Q: What does r2SCAN meta-GGA give for ordered AgInTe₀.₅S₁.₅ in C2, no. 5?
A: The shear modulus is 15 GPa and the Young's modulus is 40 GPa.